First-principles data

Formula  Symmetry  System  Functional  Result
vanadium(II) sulfide (VS)  I4₁md  constrained to the NbS lattice  r2SCAN  average nearest-neighbour interatomic distance 2.519 Å; ⟨d⟩ from the V site to its 6 NNs 2.524 Å
BaCoCu₂  R3̄m  -  PET-OMat-S (machine-learned potential)  atomic volume 21.1 Å³/atom
Mo₃Pd₅  Pmm2  -  r2SCAN  atomic volume 15.1 Å³/atom
HfSnGe2O8  C2/m  -  HSEsol  computed energy gap 3.62 eV